gas-phase reaction AlH2(iPr-amd) → AlH2(CH3CH(CH3)NC(CH3)NCHCH3) + CH3, iPr-amd: N,N'-diisopropylacetamidinate / a collision-limit estimate on CCSD(T)//PBE0-D3(BJ) with Lindemann falloff (remark: not checked against measurements; a structure keeps a stray imaginary mode) / log10 of the upper limit to the rate constant in s⁻¹ at 300 °C in 100 Pa of N2 -10.2
gas-phase reaction CH3N(CH3)CH2CHNCH3 → CH3NCHCH2 + N(CH3)2 / a collision-limit estimate on PBE0-D3(BJ) with Lindemann falloff (remark: not checked against measurements) / log10 of the upper limit to the rate constant in s⁻¹ at 300 °C in 100 Pa of N2 -3.7